Relaxed structures from a DFT study of these cases:
- B on Si's site with added H near the interface of pseudomorphic Si0.75Ge0.25 on Si(001)
- B on Si's site near the interface of pseudomorphic Si0.75Ge0.25 on Si(001)

They can include metastable forms and reference structures, such as a clean host or a free molecule. Learned potentials proposed many of the starting structures, and made any amorphous part.

A periodic cell (BGe30HSi209, charge -1, net moment 1 μB), relaxed in r2SCAN:
241
Lattice="12.174 0 0 0 12.174 0 0 0 32.9198" pbc="T T T"
Si 7.913 0.606 0.688
Si 11.559 1.862 0.694
Si 3.036 3.04 0.711
Si 6.678 4.294 0.69
Ge 10.342 5.482 0.716
Si 1.828 6.692 0.71
Si 5.47 7.934 0.707
Ge 9.12 9.142 0.714
Ge 0.627 10.317 0.691
Si 4.268 11.573 0.715
Ge 0.011 0.032 2.089
Si 3.658 1.222 2.083
Ge 7.308 2.45 2.085
Si 10.966 3.64 2.109
Si 2.406 4.857 2.064
Si 6.104 6.115 2.057
Si 9.749 7.316 2.122
Si 1.229 8.487 2.111
Si 4.856 9.746 2.09
Si 8.472 10.985 2.09
Ge 4.249 5.502 3.442
Si 7.91 6.714 3.441
Si 1.863 0.615 3.47
Si 5.469 1.802 3.465
Si 9.162 3.034 3.481
Si 0.602 4.28 3.463
Si 11.58 7.899 3.48
Si 3.04 9.14 3.47
Si 6.671 10.358 3.465
Ge 10.306 11.572 3.5
Si 6.088 0.007 4.844
Si 3.612 7.322 4.845
Si 7.295 8.519 4.796
Si 10.973 9.713 4.834
Si 2.466 10.977 4.829
Si 9.721 1.247 4.898
Ge 1.21 2.438 4.873
Ge 4.869 3.63 4.88
Ge 8.531 4.881 4.858
Si 0.004 6.081 4.861
Si 7.889 0.641 6.228
Si 1.823 6.684 6.23
Ge 5.48 7.885 6.211
Ge 9.135 9.081 6.208
Ge 0.621 10.368 6.228
Si 4.262 11.616 6.206
Si 11.537 1.826 6.276
Si 3.032 3.05 6.289
Si 6.707 4.254 6.269
Si 10.382 5.466 6.258
Si 0.002 0.027 7.65
Si 3.658 1.225 7.626
Si 7.305 2.439 7.627
Si 10.959 3.65 7.645
Si 2.43 4.878 7.631
Si 6.08 6.052 7.633
Si 9.722 7.249 7.625
Si 1.21 8.499 7.59
Ge 4.883 9.786 7.607
Ge 8.539 10.975 7.621
Si 1.838 0.626 8.999
Si 5.479 1.852 8.988
Si 9.128 3.029 9.004
Si 0.616 4.263 9.008
Si 4.263 5.442 8.999
Si 7.905 6.648 8.982
Ge 11.557 7.913 9.008
Ge 3.008 9.141 9.007
Si 6.712 10.353 9.009
Si 10.378 11.572 9.028
Ge 6.119 0.024 10.385
Si 9.734 1.208 10.374
Si 1.255 2.448 10.367
Si 4.868 3.639 10.392
Si 8.488 4.841 10.362
Si 0.027 6.073 10.392
Ge 3.661 7.266 10.417
Ge 7.315 8.501 10.385
Si 10.955 9.758 10.417
Si 2.385 10.981 10.385
Ge 10.322 5.504 11.743
Si 7.955 0.623 11.795
Ge 11.593 1.789 11.751
Si 3.048 3.041 11.771
Si 6.691 4.253 11.763
Si 1.811 6.667 11.8
Si 5.501 7.87 11.804
Si 9.14 9.154 11.785
Si 0.612 10.335 11.776
Ge 4.231 11.569 11.778
Si 7.326 2.449 13.136
Si 9.703 7.332 13.149
Si 1.242 8.517 13.134
Si 3.611 1.225 13.166
Ge 10.958 3.65 13.178
Si 2.452 4.855 13.153
Si 6.099 6.059 13.168
Ge 4.891 9.703 13.204
Si 8.532 10.963 13.16
Si 0.013 12.126 13.169
Si 1.826 0.547 14.539
Ge 5.481 1.822 14.532
Si 9.098 3.07 14.546
Si 0.651 4.244 14.519
Si 4.265 5.473 14.533
Si 7.911 6.699 14.537
Ge 11.559 7.936 14.521
Si 10.356 11.545 14.522
Si 3.023 9.097 14.562
Si 6.75 10.342 14.573
Ge 9.719 1.211 15.909
Ge 1.233 2.406 15.919
Si 4.88 3.675 15.923
Si 8.525 4.89 15.917
Ge 0.029 6.053 15.927
Si 3.659 7.287 15.917
Si 7.344 8.511 15.94
Si 10.947 9.765 15.933
Si 2.414 10.909 15.935
Si 6.084 12.142 15.929
Si 7.882 0.586 17.305
Si 11.559 1.81 17.311
Si 3.083 3.044 17.296
Si 6.706 4.276 17.279
Si 10.341 5.468 17.304
Si 1.861 6.696 17.314
Si 5.49 7.913 17.269
Si 9.179 9.085 17.326
Si 0.595 10.286 17.323
Si 4.247 11.541 17.274
Si 3.661 1.204 18.639
Si 7.303 2.439 18.642
Si 10.964 3.643 18.648
Si 2.462 4.862 18.649
Si 6.133 6.109 18.646
Si 4.827 9.716 18.642
Si 8.5 10.924 18.645
Si 0.004 12.15 18.643
Si 9.933 7.307 18.725
Si 1.074 8.412 18.723
B 11.66 7.658 19.797
Si 1.823 0.618 20
Si 5.478 1.83 20.006
Si 9.125 3.064 20.004
Si 0.613 4.285 19.998
Si 4.291 5.495 20.003
Si 7.993 6.724 19.984
Si 2.972 9.103 19.986
Si 6.663 10.338 20.004
Si 10.317 11.611 19.986
H 11.319 8.699 20.558
Si 12.138 6.214 21.192
Si 2.436 10.958 21.347
Si 6.082 0.003 21.363
Si 9.728 1.245 21.372
Si 1.214 2.454 21.356
Si 4.872 3.662 21.362
Si 8.519 4.893 21.364
Si 3.648 7.316 21.362
Si 7.3 8.518 21.353
Si 10.876 9.955 21.531
Si 7.905 0.618 22.726
Si 11.565 1.85 22.72
Si 3.038 3.06 22.717
Si 6.696 4.274 22.721
Si 10.383 5.528 22.654
Si 1.776 6.715 22.656
Si 5.476 7.921 22.72
Si 4.253 11.574 22.72
Si 9.079 9.139 22.766
Si 0.638 10.387 22.76
Si 10.962 3.7 24.049
Si 2.405 4.902 24.049
Si 12.17 0.037 24.099
Si 3.647 1.232 24.078
Si 7.3 2.449 24.082
Si 6.081 6.097 24.082
Si 9.743 7.3 24.075
Si 1.215 8.518 24.073
Si 4.867 9.749 24.08
Si 8.505 10.983 24.108
Si 5.471 1.84 25.441
Si 9.138 3.07 25.422
Si 0.605 4.281 25.433
Si 4.238 5.497 25.423
Si 7.911 6.704 25.439
Si 11.56 7.928 25.44
Si 3.038 9.141 25.436
Si 1.829 0.634 25.456
Si 6.678 10.365 25.459
Si 10.346 11.584 25.452
Si 6.072 0.019 26.813
Si 9.738 1.246 26.801
Si 1.214 2.462 26.808
Si 4.854 3.671 26.79
Si 8.515 4.879 26.802
Si 12.169 6.102 26.803
Si 3.646 7.317 26.797
Si 7.304 8.531 26.802
Si 10.954 9.753 26.807
Si 2.432 10.969 26.801
Si 7.908 0.628 28.16
Si 11.564 1.846 28.168
Si 3.041 3.063 28.166
Si 6.683 4.271 28.156
Si 10.341 5.487 28.163
Si 1.823 6.711 28.163
Si 5.475 7.92 28.157
Si 9.127 9.145 28.166
Si 0.608 10.361 28.165
Si 4.25 11.58 28.172
Si 0.001 0.015 29.524
Si 3.644 1.235 29.532
Si 7.291 2.447 29.526
Si 10.952 3.667 29.535
Si 2.433 4.888 29.528
Si 6.075 6.094 29.523
Si 9.73 7.312 29.522
Si 1.219 8.536 29.527
Si 4.869 9.745 29.519
Si 8.518 10.975 29.524
Si 1.823 0.622 30.894
Si 5.47 1.837 30.899
Si 9.119 3.051 30.889
Si 0.613 4.276 30.891
Si 4.255 5.491 30.899
Si 7.9 6.706 30.881
Si 11.561 7.918 30.876
Si 3.052 9.135 30.888
Si 6.69 10.361 30.884
Si 10.349 11.584 30.883
Si 8.492 4.876 32.238
Si 0.016 6.107 32.247
Si 7.274 8.525 32.239
Si 10.951 9.745 32.22
Si 2.47 10.97 32.239
Si 6.083 0.006 32.256
Si 9.738 1.228 32.257
Si 1.215 2.448 32.257
Si 4.854 3.662 32.263
Si 3.649 7.314 32.267

A periodic cell (BGe30HSi209, charge -1, net moment 1 μB), relaxed in r2SCAN:
241
Lattice="12.174 0 0 0 12.174 0 0 0 32.9198" pbc="T T T"
Si 7.912 0.607 0.688
Si 11.56 1.863 0.693
Si 3.036 3.041 0.711
Si 6.678 4.295 0.691
Ge 10.341 5.482 0.715
Si 1.827 6.692 0.71
Si 5.468 7.934 0.705
Ge 9.118 9.143 0.714
Ge 0.625 10.318 0.693
Si 4.266 11.574 0.715
Ge 0.009 0.034 2.091
Si 3.657 1.223 2.083
Ge 7.308 2.451 2.086
Si 10.967 3.64 2.109
Si 2.406 4.858 2.065
Si 6.104 6.117 2.058
Si 9.748 7.317 2.122
Si 1.228 8.488 2.11
Si 4.855 9.746 2.089
Si 8.47 10.986 2.091
Ge 4.249 5.503 3.443
Si 7.91 6.715 3.442
Si 1.862 0.616 3.472
Si 5.468 1.803 3.466
Si 9.162 3.035 3.482
Si 0.602 4.28 3.464
Si 11.579 7.9 3.48
Si 3.039 9.141 3.47
Si 6.669 10.358 3.466
Ge 10.305 11.573 3.502
Si 6.087 0.008 4.846
Si 3.612 7.324 4.847
Si 7.295 8.521 4.797
Si 10.972 9.714 4.836
Si 2.466 10.978 4.83
Si 9.72 1.248 4.901
Ge 1.209 2.44 4.876
Ge 4.868 3.63 4.882
Ge 8.531 4.882 4.859
Si 0.003 6.082 4.862
Si 7.888 0.642 6.231
Si 1.823 6.684 6.232
Ge 5.48 7.886 6.214
Ge 9.135 9.083 6.211
Ge 0.621 10.369 6.23
Si 4.262 11.617 6.209
Si 11.535 1.828 6.28
Si 3.031 3.052 6.292
Si 6.706 4.254 6.27
Si 10.382 5.467 6.259
Si 3.657 1.226 7.63
Si 7.304 2.441 7.631
Si 10.957 3.652 7.649
Si 2.429 4.879 7.634
Si 6.079 6.053 7.635
Si 9.722 7.25 7.628
Si 1.211 8.499 7.592
Ge 4.884 9.788 7.611
Ge 8.539 10.977 7.624
Si 0.003 0.028 7.652
Si 1.837 0.628 9.004
Si 5.478 1.854 8.994
Si 9.125 3.032 9.01
Si 0.614 4.265 9.012
Si 4.261 5.443 9.003
Si 7.903 6.648 8.984
Ge 11.557 7.913 9.01
Ge 3.009 9.142 9.01
Si 6.713 10.356 9.015
Si 10.379 11.574 9.031
Ge 6.122 0.028 10.393
Si 9.737 1.21 10.377
Si 1.254 2.451 10.373
Si 4.866 3.642 10.398
Si 8.483 4.845 10.369
Si 0.026 6.074 10.396
Ge 3.661 7.267 10.422
Ge 7.313 8.5 10.386
Si 10.955 9.758 10.419
Si 2.385 10.981 10.388
Ge 10.32 5.507 11.748
Si 7.961 0.629 11.801
Ge 11.592 1.794 11.759
Si 3.045 3.046 11.778
Si 6.685 4.259 11.772
Si 1.81 6.67 11.805
Si 5.501 7.87 11.811
Si 9.139 9.151 11.785
Si 0.611 10.334 11.778
Ge 4.231 11.567 11.781
Si 7.338 2.459 13.141
Si 1.238 8.518 13.141
Si 3.612 1.225 13.166
Ge 10.958 3.657 13.188
Si 2.45 4.861 13.163
Si 6.09 6.064 13.185
Si 9.701 7.333 13.156
Ge 4.889 9.702 13.211
Si 8.53 10.96 13.158
Si 0.012 12.125 13.17
Si 1.827 0.545 14.537
Ge 5.492 1.817 14.521
Si 0.649 4.255 14.531
Si 7.911 6.7 14.547
Ge 11.555 7.94 14.531
Si 10.354 11.535 14.516
Si 9.102 3.089 14.565
Si 4.251 5.484 14.554
Si 3.019 9.097 14.57
Si 6.75 10.342 14.577
Ge 9.71 1.201 15.893
Ge 1.234 2.406 15.913
Si 4.9 3.67 15.907
Ge 0.025 6.063 15.947
Si 7.34 8.51 15.944
Si 10.941 9.765 15.944
Si 2.411 10.91 15.94
Si 6.087 12.144 15.929
Si 8.541 4.914 15.951
Si 3.631 7.297 15.951
Si 7.881 0.589 17.308
Si 11.553 1.791 17.286
Si 3.106 3.027 17.268
Si 6.709 4.28 17.286
Si 5.483 7.915 17.274
Si 9.167 9.093 17.336
Si 0.592 10.294 17.33
Si 4.252 11.54 17.273
Si 10.346 5.534 17.358
Si 1.815 6.743 17.368
Si 3.666 1.2 18.639
Si 7.308 2.441 18.644
Si 10.918 3.616 18.599
Si 2.517 4.865 18.596
Si 6.126 6.111 18.649
Si 4.832 9.717 18.646
Si 12.16 12.149 18.647
Si 8.508 10.938 18.651
Si 9.941 7.385 18.81
Si 1.012 8.466 18.81
Si 0.717 3.986 19.783
Si 1.834 0.566 19.99
Si 5.485 1.821 20.005
Si 9.134 3.032 20.022
Si 4.293 5.491 20.018
Si 7.978 6.73 19.991
B 11.543 7.984 19.999
Si 2.978 9.107 19.987
Si 6.672 10.33 20.006
Si 10.347 11.514 20.013
H 0.296 5.239 20.668
Si 11.006 9.581 21.223
Si 9.741 1.188 21.36
Si 1.241 2.368 21.375
Si 4.879 3.653 21.363
Si 8.522 4.887 21.355
Si 11.995 6.612 21.42
Si 3.642 7.318 21.36
Si 7.304 8.518 21.373
Si 2.44 10.932 21.37
Si 6.089 12.168 21.362
Si 7.912 0.611 22.724
Si 11.553 1.836 22.717
Si 3.044 3.063 22.718
Si 6.701 4.272 22.723
Si 10.328 5.554 22.715
Si 1.793 6.77 22.716
Si 5.469 7.923 22.722
Si 9.168 9.138 22.677
Si 0.569 10.334 22.673
Si 4.258 11.575 22.721
Si 10.967 3.697 24.045
Si 2.392 4.9 24.047
Si 3.648 1.231 24.078
Si 7.306 2.443 24.077
Si 6.074 6.098 24.082
Si 9.705 7.34 24.101
Si 1.217 8.573 24.099
Si 4.87 9.751 24.085
Si 8.539 10.952 24.061
Si 12.163 12.168 24.054
Si 1.814 0.614 25.425
Si 5.476 1.84 25.438
Si 9.138 3.072 25.418
Si 0.599 4.279 25.438
Si 4.232 5.496 25.418
Si 11.557 7.932 25.441
Si 6.706 10.355 25.43
Si 10.347 11.578 25.436
Si 7.889 6.715 25.459
Si 3.046 9.161 25.457
Si 6.089 0.009 26.793
Si 9.741 1.241 26.789
Si 1.21 2.445 26.79
Si 4.853 3.67 26.786
Si 8.513 4.88 26.799
Si 12.164 6.105 26.803
Si 3.643 7.318 26.798
Si 7.292 8.54 26.814
Si 10.953 9.755 26.806
Si 2.434 10.983 26.81
Si 7.911 0.628 28.152
Si 11.563 1.843 28.162
Si 3.037 3.055 28.155
Si 6.681 4.272 28.154
Si 10.338 5.488 28.162
Si 1.82 6.71 28.162
Si 5.466 7.924 28.163
Si 9.125 9.147 28.167
Si 0.607 10.364 28.165
Si 4.262 11.585 28.165
Si 0 0.016 29.524
Si 3.651 1.236 29.528
Si 7.291 2.446 29.522
Si 10.951 3.666 29.53
Si 2.431 4.882 29.52
Si 6.074 6.095 29.522
Si 9.729 7.314 29.522
Si 1.216 8.537 29.526
Si 4.863 9.75 29.521
Si 8.517 10.978 29.524
Si 1.826 0.622 30.89
Si 5.472 1.84 30.899
Si 9.118 3.051 30.886
Si 0.612 4.274 30.888
Si 4.252 5.489 30.893
Si 7.899 6.707 30.881
Si 11.56 7.919 30.876
Si 3.047 9.138 30.89
Si 6.688 10.363 30.883
Si 10.348 11.586 30.883
Si 8.492 4.876 32.237
Si 0.016 6.106 32.245
Si 7.272 8.527 32.239
Si 10.949 9.746 32.22
Si 2.468 10.972 32.241
Si 6.082 0.007 32.257
Si 9.737 1.23 32.257
Si 1.217 2.448 32.254
Si 4.855 3.664 32.263
Si 3.646 7.313 32.264

A periodic cell (BGe30HSi209, charge -2), relaxed in r2SCAN:
241
Lattice="12.174 0 0 0 12.174 0 0 0 32.9198" pbc="T T T"
Si 7.911 0.603 0.687
Si 11.557 1.86 0.694
Si 3.034 3.036 0.711
Si 6.676 4.29 0.689
Ge 10.34 5.479 0.716
Si 1.826 6.689 0.71
Si 5.468 7.931 0.706
Ge 9.118 9.139 0.714
Ge 0.626 10.313 0.691
Si 4.266 11.569 0.714
Ge 0.009 0.029 2.089
Si 3.656 1.219 2.083
Ge 7.307 2.446 2.085
Si 10.964 3.636 2.109
Si 2.404 4.853 2.063
Si 6.103 6.112 2.057
Si 9.746 7.313 2.123
Si 1.227 8.483 2.111
Si 4.854 9.742 2.091
Si 8.469 10.982 2.09
Ge 4.247 5.498 3.442
Si 7.908 6.71 3.441
Si 1.863 0.611 3.47
Si 5.467 1.798 3.465
Si 9.161 3.03 3.481
Si 0.601 4.276 3.463
Si 11.578 7.895 3.48
Si 3.038 9.137 3.47
Si 6.669 10.354 3.466
Ge 10.305 11.569 3.5
Si 6.087 0.003 4.843
Si 3.61 7.318 4.845
Si 7.294 8.515 4.795
Si 10.971 9.709 4.834
Si 2.465 10.973 4.828
Si 9.72 1.243 4.897
Ge 1.209 2.434 4.872
Ge 4.868 3.625 4.88
Ge 8.53 4.877 4.858
Si 0.002 6.076 4.861
Si 7.889 0.636 6.228
Si 1.822 6.679 6.23
Ge 5.48 7.88 6.211
Ge 9.135 9.076 6.208
Ge 0.621 10.364 6.228
Si 4.262 11.612 6.205
Si 11.536 1.822 6.276
Si 3.031 3.046 6.289
Si 6.706 4.249 6.269
Si 10.381 5.462 6.259
Si 0.001 0.023 7.65
Si 3.657 1.22 7.626
Si 7.305 2.434 7.626
Si 10.959 3.646 7.645
Si 2.429 4.873 7.63
Si 6.079 6.047 7.634
Si 9.721 7.244 7.626
Si 1.21 8.494 7.589
Ge 4.882 9.782 7.607
Ge 8.538 10.971 7.621
Si 1.838 0.621 8.998
Si 5.479 1.847 8.987
Si 9.128 3.024 9.003
Si 0.616 4.258 9.007
Si 4.262 5.436 8.999
Si 7.904 6.642 8.983
Ge 11.557 7.908 9.008
Ge 3.008 9.137 9.007
Si 6.712 10.349 9.01
Si 10.378 11.567 9.029
Ge 6.12 0.02 10.384
Si 9.733 1.203 10.373
Si 1.256 2.444 10.366
Si 4.868 3.634 10.392
Si 8.487 4.835 10.361
Si 0.027 6.067 10.391
Ge 3.66 7.261 10.417
Ge 7.315 8.495 10.385
Si 10.955 9.753 10.417
Si 2.385 10.977 10.385
Ge 10.322 5.499 11.743
Si 7.955 0.618 11.796
Ge 11.593 1.784 11.751
Si 3.048 3.036 11.771
Si 6.691 4.247 11.763
Si 1.811 6.662 11.8
Si 5.501 7.864 11.805
Si 9.14 9.149 11.786
Si 0.612 10.33 11.777
Ge 4.231 11.564 11.778
Si 7.327 2.443 13.136
Si 9.703 7.327 13.149
Si 1.242 8.511 13.133
Si 3.61 1.22 13.166
Ge 10.958 3.645 13.178
Si 2.452 4.85 13.153
Si 6.1 6.052 13.168
Ge 4.892 9.697 13.204
Si 8.532 10.958 13.16
Si 0.014 12.121 13.169
Si 1.827 0.542 14.538
Ge 5.481 1.817 14.533
Si 9.098 3.065 14.546
Si 0.651 4.24 14.519
Si 4.266 5.468 14.532
Si 7.911 6.694 14.537
Ge 11.559 7.932 14.521
Si 10.357 11.54 14.521
Si 3.024 9.091 14.562
Si 6.751 10.337 14.573
Ge 9.719 1.206 15.91
Ge 1.232 2.401 15.919
Si 4.879 3.671 15.923
Si 8.525 4.886 15.917
Ge 0.029 6.048 15.928
Si 3.66 7.281 15.916
Si 7.344 8.505 15.939
Si 10.947 9.761 15.934
Si 2.414 10.903 15.935
Si 6.084 12.136 15.929
Si 7.882 0.581 17.306
Si 11.559 1.805 17.312
Si 3.083 3.04 17.296
Si 6.705 4.272 17.279
Si 10.34 5.465 17.306
Si 1.862 6.692 17.314
Si 5.491 7.909 17.268
Si 9.179 9.08 17.326
Si 0.596 10.282 17.324
Si 4.247 11.537 17.274
Si 3.66 1.199 18.639
Si 7.302 2.435 18.642
Si 10.963 3.637 18.648
Si 2.461 4.858 18.65
Si 6.134 6.104 18.646
Si 4.826 9.711 18.642
Si 8.501 10.918 18.645
Si 0.004 12.144 18.643
Si 9.935 7.303 18.725
Si 1.074 8.407 18.722
B 11.662 7.656 19.795
Si 1.823 0.614 20
Si 5.477 1.826 20.006
Si 9.125 3.059 20.004
Si 0.612 4.282 19.999
Si 4.291 5.492 20.003
Si 7.994 6.721 19.984
Si 2.972 9.099 19.986
Si 6.663 10.334 20.004
Si 10.317 11.605 19.987
H 11.33 8.698 20.557
Si 12.137 6.212 21.191
Si 2.434 10.953 21.347
Si 9.728 1.24 21.371
Si 1.213 2.451 21.356
Si 4.871 3.658 21.361
Si 8.518 4.889 21.364
Si 3.647 7.313 21.362
Si 7.298 8.514 21.353
Si 6.08 12.172 21.363
Si 10.871 9.951 21.537
Si 7.904 0.615 22.726
Si 11.563 1.847 22.72
Si 3.037 3.057 22.717
Si 6.694 4.271 22.721
Si 10.383 5.526 22.654
Si 1.774 6.713 22.656
Si 5.474 7.918 22.72
Si 4.25 11.572 22.72
Si 9.076 9.136 22.767
Si 0.636 10.386 22.761
Si 10.96 3.697 24.048
Si 2.403 4.899 24.048
Si 12.169 0.034 24.098
Si 3.645 1.229 24.078
Si 7.298 2.445 24.082
Si 6.079 6.094 24.081
Si 9.74 7.297 24.075
Si 1.213 8.515 24.071
Si 4.864 9.746 24.081
Si 8.503 10.98 24.108
Si 5.47 1.837 25.441
Si 9.136 3.068 25.422
Si 0.603 4.279 25.433
Si 4.237 5.494 25.423
Si 7.909 6.702 25.44
Si 11.558 7.926 25.439
Si 3.036 9.139 25.436
Si 1.827 0.631 25.457
Si 6.675 10.364 25.46
Si 10.344 11.581 25.451
Si 6.069 0.016 26.813
Si 9.736 1.242 26.8
Si 1.211 2.46 26.808
Si 4.852 3.668 26.79
Si 8.513 4.875 26.802
Si 12.167 6.099 26.802
Si 3.643 7.314 26.797
Si 7.301 8.528 26.802
Si 10.951 9.75 26.807
Si 2.429 10.966 26.802
Si 7.905 0.625 28.16
Si 11.561 1.844 28.168
Si 3.039 3.061 28.165
Si 6.681 4.269 28.156
Si 10.339 5.485 28.162
Si 1.82 6.709 28.163
Si 5.472 7.918 28.157
Si 9.125 9.142 28.165
Si 0.605 10.359 28.165
Si 4.247 11.577 28.172
Si 12.172 0.012 29.523
Si 3.641 1.232 29.532
Si 7.288 2.444 29.526
Si 10.95 3.664 29.535
Si 2.431 4.885 29.528
Si 6.073 6.092 29.523
Si 9.728 7.309 29.521
Si 1.216 8.533 29.527
Si 4.866 9.743 29.52
Si 8.516 10.972 29.524
Si 1.82 0.619 30.895
Si 5.468 1.835 30.899
Si 9.117 3.049 30.889
Si 0.611 4.273 30.891
Si 4.253 5.489 30.899
Si 7.898 6.703 30.881
Si 11.559 7.915 30.876
Si 3.049 9.133 30.889
Si 6.688 10.358 30.884
Si 10.346 11.582 30.883
Si 8.49 4.873 32.238
Si 0.014 6.103 32.246
Si 7.272 8.522 32.239
Si 10.948 9.742 32.219
Si 2.468 10.967 32.239
Si 6.081 0.003 32.256
Si 9.736 1.226 32.257
Si 1.213 2.445 32.256
Si 4.852 3.659 32.262
Si 3.647 7.311 32.267
